{"compound": "ordered Rb0.5Li0.5Cl(100)", "space_group": "P4/nmm", "system": "4.7 Å thin film", "method": "PET-MAD-S 1.6 (machine-learned potential)", "surface energy [J/m^2]": 0.21}
{"compound": "MnCsBr3", "space_group": "P63/mmc", "expt.": "ordered moment 3.5 μB (CsNiCl3 type, for Mn, 4.5 K)", "method": "DFT-HSE06", "remark": "not the ground state", "largest atomic spin magnetic moment [μB]": 4.657}
{"compound": "RuLaGe", "space_group": "P4/nmm", "system": "neutral interstitial H atom, periodic cell with 24 atoms", "method": "DFT-HSE06", "DOS within ~0.4 eV of E_F [states/eV per atom]": 0.531}
{"compound": "W2Mo3Al2", "space_group": "R-3m", "method": "EAM (force field)", "Debye temperature Θ_D from the average sound velocity [K]": 364.8}
{"compound": "Mo4WTi5Ta2", "space_group": "I4/mmm", "method": "DFT-HSE06", "remark": "doubtful: the cell and its end members may not have kept one structure", "enthalpy of mixing ΔH_mix from the P4/mmm end members TaW3Mo2 and TaTi3Mo2 [meV/atom]": 23.87}
{"compound": "TiSi2", "space_group": "P3212", "system": "Ti-site Ga, 1/9 substitution", "method": "rMS-RPBEl", "DOS within ~0.4 eV of E_F [states/eV per atom]": 0.378}
{"compound": "ZnCd5Te6(10-10)", "space_group": "P31m", "system": "20.4 Å thin film", "method": "DFT-HSE06", "theoretical min. direct gap [eV]": 1.960}
{"compound": "Au4Yb", "space_group": "C2/m", "system": "Au-site In, 1/24 substitution", "method": "DFT-PBEsol", "substitution energy [eV]": -0.14}
{"compound": "NiCo2TiSi2(010)", "space_group": "P21/m", "system": "5.4 Å thin film", "method": "DFT-HSE06", "remark": "doubtful: it includes the strain energy of another functional's geometry", "surface energy [J/m^2]": 2.61}
{"compound": "NiFe3Ti4", "space_group": "Pmmm", "system": "Ti-site Ta (next to 8 Fe), 1/16 substitution", "method": "r2SCAN+SOC", "remark": "doubtful: it includes the strain energy of another functional's geometry", "substitution energy [eV]": 0.54}
{"compound": "AuAg2NTe4", "space_group": "P-421m", "method": "r2SCAN+SOC", "formation energy [eV atom⁻¹]": 0.35}
{"compound": "Bi4Sb2SeTe8", "system": "ultrathin sheet", "method": "DFT-PBEsol", "EA [eV]": 4.49}